Ti2VC3 (space group Immm) | GFN1-xTB (tight binding) | average volume per atom 9 Å³ per atom
Ba2SrTi3O9 (space group Pm), -1.2% biaxial strain in the (001) plane | rigid-ion Morse (force field) (remark: doubtful) | average volume per atom 12 Å³ per atom
BeSiAs2 (space group P-6m2) | optB88-vdW | average volume per atom 19 Å³ per atom
A15 V3As, +1% biaxial strain in the (110) plane | DFT-PBE | average volume per atom 13 Å³ per atom
CsFe12Zn (space group Fm-3c) | DFT-PBE | average volume per atom 15 Å³ per atom
ZrNbN2 (space group Pmm2) | PET-OMAD-S (machine-learned potential) | average volume per atom 11 Å³ per atom
CeIr2Ga2 (space group I4/mmm) | PET-OMat-S (machine-learned potential) | average volume per atom 18 Å³ per atom
ordered GaSe0.5S0.5 (space group P63mc), +1.5% biaxial strain in the (0001) plane | revPBE+D3 | average volume per atom 24 Å³ per atom